compound & system & functional & remark & result \\
\hline
gas-phase reaction RhHF2 → RhF + HF & - & CCSD(T)//PBE0-D3(BJ) & not checked against measurements; spin-orbit coupling is treated only roughly; a large T1 diagnostic; the program warned about an electronic state & reaction enthalpy at 298 K 45.0 kJ/mol \\
bare Cu(111) & reaction [C4H9S]* + Hf(OiPr)4 → OiPr* + [C4H9S]Hf(OiPr)3 (Hf(OiPr)4 = tetraisopropoxohafnium) at a full inhibitor layer of butanethiol (bound by BuSH → C4H9S* + ½ H2; 6.1 per nm²), less one molecule per cell,, 1.48 nm² cell & rev-vdW-DF2//r2SCAN+rVV10 & not checked against measurements; a higher saddle may lie on the way; a surface atom is drawn up, over an unknown barrier; an inhibitor lifts off the surface, over an unknown barrier; from a constrained structure, not a true saddle; the true top may be higher & transition-state energy (relative to the separated reactants) 2.16 eV; activation barrier (from the adsorbed state) 2.92 eV \\
amorphous Ga-Zn-O with Ga:Zn = 1:2 & Zn atom (neighbours O at 1.90, 1.97, 2.03 and 2.08 Å; nearest metal Zn at 2.99 Å; 3.94 Å from the defect) at interstitial H (charge 0; as H on metal; nearest metals Zn at 1.7 Å, Zn at 1.8 Å, Zn at 1.9 Å, Zn at 2.8 Å and Zn at 3.5 Å) & HSE06 on r2SCAN geometries & a learned potential made the glass; the structure isn't a minimum in HSE06; this form is never the stable one in HSE06 & net s spin on the atom (in its PAW sphere) -0.002 electrons; net p spin on the atom (in its PAW sphere) 0.003 electrons; net d spin on the atom (in its PAW sphere) 0.006 electrons \\
gaseous Ni(CH2CHCH2)2 & 10 Pa diluted in 100 Pa N$_{2}$ & unimolecular rate theory on PBE0-D3(BJ) & the same calculation in ωB97M-V missed its lab check on main-group rates; the fastest channel needs a change of spin, so may be far slower & log10 of an upper bound on the total one-step unimolecular decomposition rate in s⁻¹ (100 °C) -18.7; log10 of an upper bound on the total one-step unimolecular decomposition rate in s⁻¹ (200 °C) -11.0; log10 of an upper bound on the total one-step unimolecular decomposition rate in s⁻¹ (300 °C) -6.0; log10 of an upper bound on the total one-step unimolecular decomposition rate in s⁻¹ (400 °C) -2.5; temperature at which an upper bound on the total one-step unimolecular decomposition rate reaches 0.01 s⁻¹ 415 °C \\
densified glassy SiO$_{2}$ & one HF molecule, in the ring of 10 Si and 10 O forming one cell's limiting constriction, whose centre lies 1.87 Å from the nearest atom of the undistorted network, shortest contact 1.58 Å for H···O & r2SCAN+rVV10 & not checked against measurements; the glass is a bond-switching model & barrier to permeation (highest point of the easiest path through the glass, relative to the free gas) 0.70 eV; barrier to diffusion (highest point of the easiest path through the glass, relative to the lowest site) 1.22 eV; zero-point correction to the barrier to permeation 0.08 eV \\
anatase TiO2 & (001) film clamped to the lattice of LaNiO3, space group I41/amd, the ideal anatase cell's axes a ≤ b, single domain at 0 K and fixed strain & DFT-LDA & the same calculation in r2SCAN+rVV10 missed its lab check & permittivity between fields of ±1 MV/cm (normal to the film) 27.4; polarization induced by 1 MV/cm (normal to the film) 2.34 μC/cm²; energy density stored at 1 MV/cm (normal to the film) 1.17 J/cm³ \\
CuInP2S6-type monolayer of CuInP2Se6 & uniform polarization reversal at fixed lattice & DFT-LDA & not checked against measurements & switching barrier 55.05 meV per 10-atom cell \\
C interstitial at the asymmetric 64° (8 -9 1 12)/(3 2 -5 -18) grain boundary in hcp Ru & number 2 of 106 candidate sites, most stable first, ranked by a machine-learned force field, solute areal density 0.8 nm⁻² & LAK + Landauer transport & the same calculation in r2SCAN missed its lab check on pure metals' clean boundaries & specific resistance added to the clean boundary's 0.019 fΩ m²; specific resistance 0.717 fΩ m²; mean electron reflection probability (incident from the (8 -9 1 12) grain) 54.5 %; mean electron reflection probability (incident from the (3 2 -5 -18) grain) 56.4 %; Landauer conductance per area 0.7724 ×10¹⁵ S/m² \\
N-doped amorphous In-Ga-O (one N_O, In:Ga = 1:1) & q = 0, d(N–Ga) = 1.89, 1.93, 2.00 Å & DFT (r2SCAN) & a learned potential made the glass & Bader charge of that N -1.17 e \\
non-crystalline In–Ga–Zn oxide with [In]:[Ga]:[Zn] = 3:1:2 & O atom (bonded to 3 In at 2.05 to 2.08 Å), quenched structure 2, no defects & LAK on r2SCAN geometries & such values missed their lab check; a learned potential made the glass & quadrupole coupling C_Q of ¹⁷O 4.03 MHz \\
otherwise H-saturated Si(001)(2×1) containing SB steps without rebonding & reaction BH3(g) → BH2* + H* (dissociative adsorption) at two neighbouring atoms of a step's edge (bare Si and bare Si), 4.73 nm² slab cell & r2SCAN+rVV10 & the saddle may be that of another motion & B-Si distance at the transition state (a bond that the reaction forms) 1.99 Å; H-Si distance at the transition state (a bond that the reaction forms) 3.32 Å; B-H distance at the transition state (a bond that the reaction breaks) 1.23 Å; lower bound on the transition state's imaginary frequency 103 cm-1 \\
a-HfO$_{2}$ with a surface OH coverage of 6.7 per nm² & reaction O-H* + HfCl4 → O-HfCl3* + HCl at a full inhibitor layer of hexanethiol (bound by HexSH + OH* → C6H13S* + H2O; 4.2 per nm²), lateral cell area: 1.19 nm² & HSE06-D3(BJ)//r2SCAN+rVV10 & not checked against measurements; from a constrained structure, not a true saddle; one patch of a glass that a learned potential made; the true top may be higher & transition-state energy (relative to the separated reactants) 0.05 eV; activation barrier (from the adsorbed state) 1.20 eV; shift of the transition-state energy by the inhibitor (inhibited less uninhibited surface, each at its best site) 1.82 eV \\
H$_{2}$O adsorbed on the Si-terminated TaSi$_{2}$(10-12) surface & - & detailed balance with unit sticking on rev-vdW-DF2 & this method missed its lab check on binding energies & log10 of the desorption rate constant in s⁻¹ (200 °C) 11.2; log10 of the desorption rate constant in s⁻¹ (300 °C) 11.8; log10 of the desorption rate constant in s⁻¹ (400 °C) 12.2 \\
O vacancy with added F near the interface of Al2O3 on GaN(0001) & amorphous Al$_{2}$O$_{3}$ on GaN(0001) (Ga face), interface no. 1, 0.8 Å from the interface into the Al$_{2}$O$_{3}$ & hybrid DFT (HSE06) & one site in one model; not checked against measurements & binding energy (positive if bound) relative to a free F atom (charge +1 before and after) 6.51 eV; binding energy (positive if bound) relative to a free F atom (Fermi level at the CBM of GaN) 5.12 eV \\
clean Mo(110) & reaction Hf(MeCp)2Me(OMe) → Hf(MeCp)2(OMe)* + Me* (Hf(MeCp)2Me(OMe) = methoxo(methyl)bis(methylcyclopentadienyl)hafnium), lateral cell area: 1.12 nm² & rev-vdW-DF2//r2SCAN+rVV10 & r2SCAN+rVV10 missed its lab check on barriers; crowded by its periodic images; the adsorbed molecule has a nearly broken bond & activation barrier (from the adsorbed state) 0.98 eV \\
V_O near the interfaces of a HfO$_{2}$/SiO$_{2}$ bilayer on Si(001) & in a-HfO$_{2}$, 2.7 Å from interface 2, the first SiO$_{2}$–HfO$_{2}$ interface, 3-fold Hf-coordinated site & hybrid DFT (HSE06) & one site in one model; a lower structure may be missing; this method missed its lab check & transition level above valence band of Si (+2/+1) 0.68 eV; transition level below conduction band of Si (+2/+1) 0.44 eV; transition level above valence band of amorphous SiO2 (+2/+1) 4.19 eV; transition level below conduction band of amorphous SiO2 (+2/+1) 3.29 eV; transition level above valence band of amorphous HfO2 (+2/+1) 3.87 eV; transition level below conduction band of amorphous HfO2 (+2/+1) 1.68 eV \\